An O atom (bonded to 2 Ga and 2 Zn at 1.86 to 2.21 Å) in amorphous InGaZnO4 quenched at 270 K/ps (quenched, defect-free, sample ID 4) was studied in LAK on r2SCAN geometries (remark: such values missed their lab check; a learned potential made the glass), where its quadrupole coupling C_Q of ¹⁷O equals -3.73 MHz.